r²SCAN predicts that SiC in P6_3mc (4H polytype, in compression along [2-1-10], other stresses relaxed) (remark: past the first instability in r2SCAN) has a min. Si-C distance at max. stress (neighbors defined at zero strain) of 1.79 angstrom and a longest Si-C distance at maximum stress among pairs that are neighbours in the undeformed lattice of 1.85 angstrom.

ωB97X-D3(BJ) gives gaseous Si(CF3)4⁻ (doublet, anion of: tetrakis(trifluoromethyl)silane) a distance from the Si centre to the nearest ligand C atom of 1.969 angstrom, a longest center-to-ligand Si–C distance of 2.042 angstrom, a smallest C–Si–C bond angle of 94 deg and a largest ∠C–Si–C of 163 deg.